Compound & Symmetry & Theory & Lowest zone-centre optic mode frequency (negative when imaginary) [cm^-1] \\
\hline
K$_{3}$Ag$_{2}$AuF$_{6}$ & C2/m, no. 12 & HISS+SOC & 19.28 \\